Computed values

4H-SiC [P63mc], O on C's site next to interstitial F, 4H polytype, charge 0, Cs symmetry, atom: the defect's O, with 2 Si as neighbours
functional: DFT-r2SCAN
remark: may depend on the cell's size and k-points
Si-O-Si angle: 152 °